Simulation summary

DFT (r2SCAN) run on Zr2Na3ClO6 [Cm, No. 8] finished: theoretical electronic band gap = 3.36 eV
DFT (r2SCAN) run on Y2Zn2O5 [Fdd2] finished: ρ = 5.39 g/cm³, energy relative to competing phases = 77 meV/atom, cohesive energy per atom = 5.62 eV/atom
r2SCAN+rVV10 run on Ge3TaSb23Se43 [R3] finished: vacuum level offset ΔE_vac between the two sides of an isolated layer = 0.42 eV
DFT (r2SCAN) run on CoNiLa2O6 [R-3, No. 148] finished: mean atomic volume = 11.3 Å³ per atom
DFT (r2SCAN) run on AlSr2SbO5 [P2_1/c, No. 14] finished: ρ = 4.69 g/cm³, energy relative to competing phases = 79 meV/atom, cohesive energy per atom = 5.37 eV/atom
r2SCAN+rVV10 run on HfAl2Se5 [C2/m, No. 12] finished: ΔH_f = -1.19 eV/atom
r2SCAN+rVV10 run on Ru2P2Se [P2_1/c, No. 14] finished: total magnetic moment per atom = 0.00 μB/atom
DFT (r2SCAN) run on Al3Co8Fe4P [P4/mmm, No. 123] finished: ΔH_f = -0.35 eV/atom